{"formula": "gas-phase EI fragmentation SnF3(NH2) + e⁻ → [SnF2(NH2)]⁺ + F + 2e⁻", "xc": "PBE0-D3(BJ)//ωB97X-D3(BJ)", "remark": "not checked against measurements; a structure keeps a stray imaginary mode", "minimum energy thermochemically required for the reaction at 0 K [eV]": 13.29}
{"formula": "gas-phase ion-pair formation e⁻ + Ru(CO)4(OH2) → Ru(CO)3(OH2)⁻ (as loosely held pieces) + CO⁺ + e⁻", "xc": "ωB97M-V//ωB97X-D3(BJ)", "remark": "not checked against measurements; far from the other functionals", "minimum energy thermochemically required for the reaction at 0 K [eV]": 14.18}
{"formula": "the gas-phase dissociative electron attachment e⁻ + ZnMe(vinyl) → Zn(vinyl) + CH3⁻", "xc": "PBE0-D3(BJ)//ωB97X-D3(BJ)", "remark": "not checked against measurements", "minimum energy thermochemically required for the reaction at 0 K [eV]": 3.16}
{"formula": "loss of neutral CO on electron ionization of gas-phase Ir(CO) to leave Ir⁺ and 2 free electrons", "xc": "CCSD(T)//ωB97X-D3(BJ)", "remark": "not checked against measurements; a large triples correction; a ground state's spin is unsure", "minimum energy thermochemically required for the reaction at 0 K [eV]": 11.37}
{"formula": "gas-phase dissociative electron attachment e⁻ + SiMe2Cl → SiMeCl + CH3⁻", "xc": "PBE0-D3(BJ)//ωB97X-D3(BJ)", "remark": "not checked against measurements", "minimum energy thermochemically required for the reaction at 0 K [eV]": 2.61}
{"formula": "the gas-phase dissociative ionization e⁻ + Sn(nBu)Cl3 → SnCl3⁺ + nBu + 2 e⁻", "xc": "r²SCAN-D4//ωB97X-D3(BJ)", "remark": "not checked against measurements", "minimum energy thermochemically required for the reaction at 0 K [eV]": 11.31}
{"formula": "the gas-phase ion-pair formation e⁻ + PGMEA → CH3OCH2CHCH3⁺ (rearranged) + OAc⁻ + e⁻", "case": "parent molecule: 1-methoxy-2-propyl acetate", "xc": "PBE0-D3(BJ)//ωB97X-D3(BJ)", "remark": "not checked against measurements", "minimum energy thermochemically required for the reaction at 0 K [eV]": 6.57}
{"formula": "gas-phase EI fragmentation Ga(GeH3)Cl2 + e⁻ → [Ga(GeH3)Cl]⁺ (rearrangement ion) + Cl + 2e⁻", "xc": "ωB97M-V//ωB97X-D3(BJ)", "remark": "not checked against measurements", "minimum energy thermochemically required for the reaction at 0 K [eV]": 10.45}
{"formula": "gas-phase dissociative electron attachment e⁻ + Ti(NMe2) → Ti + NMe2⁻", "xc": "B2GP-PLYP-D3(BJ)//ωB97X-D3(BJ)", "remark": "not checked against measurements; a ground state's spin is unsure", "minimum energy thermochemically required for the reaction at 0 K [eV]": 2.28}
{"formula": "gas-phase dissociative ionization e⁻ + Al(nPr)Cl2 → AlCl2 + nPr⁺ (rearranged) + 2 e⁻", "xc": "PBE0-D3(BJ)//ωB97X-D3(BJ)", "remark": "not checked against measurements", "minimum energy thermochemically required for the reaction at 0 K [eV]": 10.42}
{"formula": "Te⁺ + Br⁻ ion-pair channel in gas-phase electron–TeBr collisions", "xc": "r²SCAN-D4//ωB97X-D3(BJ)", "remark": "not checked against measurements", "minimum energy thermochemically required for the reaction at 0 K [eV]": 8.04}
{"formula": "gas-phase PH3⁺ formation via e⁻ + AgCl(PH3) → AgCl + PH3⁺ + 2e⁻", "xc": "CCSD(T)//ωB97X-D3(BJ)", "remark": "not checked against measurements", "minimum energy thermochemically required for the reaction at 0 K [eV]": 11.18}
{"formula": "the gas-phase ion-pair formation e⁻ + MnOF2 → MnF2⁺ + O⁻ + e⁻", "xc": "ωB97M-V//ωB97X-D3(BJ)", "remark": "not checked against measurements; unsure, as CCSD(T) disagrees", "minimum energy thermochemically required for the reaction at 0 K [eV]": 12.10}
{"formula": "gas-phase DEA reaction ReO2F + e⁻ → ReOF + O⁻", "xc": "PBE0-D3(BJ)//ωB97X-D3(BJ)", "remark": "not checked against measurements", "minimum energy thermochemically required for the reaction at 0 K [eV]": 5.39}
{"formula": "F-loss channel forming TiFCl⁻ in DEA to gaseous TiF2Cl", "xc": "PBE0-D3(BJ)//ωB97X-D3(BJ)", "remark": "not checked against measurements; a ground state's spin is unsure", "minimum energy thermochemically required for the reaction at 0 K [eV]": 5.11}
{"formula": "the gas-phase dissociative ionization e⁻ + ReH2 → ReH⁺ + H + 2 e⁻", "xc": "r²SCAN-D4//ωB97X-D3(BJ)", "remark": "not checked against measurements; a ground state's spin is unsure", "minimum energy thermochemically required for the reaction at 0 K [eV]": 10.05}
{"formula": "gas-phase dissociative electron attachment e⁻ + RhCp(CO)(CNMe) → RhCp(CO) + CNMe⁻ (as loosely held pieces)", "case": "CNMe: methyl isocyanide", "xc": "PBE0-D3(BJ)//ωB97X-D3(BJ)", "remark": "not checked against measurements; a ground state's spin is unsure", "minimum energy thermochemically required for the reaction at 0 K [eV]": 2.79}
{"formula": "the gas-phase dissociative electron attachment e⁻ + BMe2(AsH3) → BMe2⁻ + AsH3", "xc": "CCSD(T)//ωB97X-D3(BJ)", "remark": "not checked against measurements; the neutral has a lower form", "minimum energy thermochemically required for the reaction at 0 K [eV]": 0.30}
{"formula": "gas-phase DEA reaction InHBr + e⁻ → InH + Br⁻", "xc": "PBE0-D3(BJ)//ωB97X-D3(BJ)", "remark": "not checked against measurements", "minimum energy thermochemically required for the reaction at 0 K [eV]": -0.96}
{"formula": "the gas-phase dissociative electron attachment e⁻ + AlH2(NEtMe) → AlH(NEtMe) + H⁻", "xc": "ωB97M-V//ωB97X-D3(BJ)", "remark": "not checked against measurements", "minimum energy thermochemically required for the reaction at 0 K [eV]": 2.97}
{"formula": "electron-induced loss of a singly charged fluorine cation from gas-phase TiF3(OH) leaving neutral TiF2(OH) and 2 free electrons", "xc": "PBE0-D3(BJ)//ωB97X-D3(BJ)", "remark": "not checked against measurements", "minimum energy thermochemically required for the reaction at 0 K [eV]": 23.04}
{"formula": "the gas-phase dissociative electron attachment e⁻ + HfF(OH)2 → Hf(OH)2⁻ + F", "xc": "ωB97M-V//ωB97X-D3(BJ)", "remark": "not checked against measurements", "minimum energy thermochemically required for the reaction at 0 K [eV]": 6.46}
{"formula": "TaF5⁺ + NH3 + 2e⁻ channel in electron ionization of gas-phase TaF5(NH3)", "xc": "B2GP-PLYP-D3(BJ)//ωB97X-D3(BJ)", "remark": "not checked against measurements", "minimum energy thermochemically required for the reaction at 0 K [eV]": 14.74}
{"formula": "the gas-phase dissociative ionization e⁻ + CH2FCF2 → C2HF3 + H⁺ + 2 e⁻", "case": "parent molecule: 1,1,2-trifluoroethyl radical", "xc": "B2GP-PLYP-D3(BJ)//ωB97X-D3(BJ)", "remark": "not checked against measurements", "minimum energy thermochemically required for the reaction at 0 K [eV]": 15.41}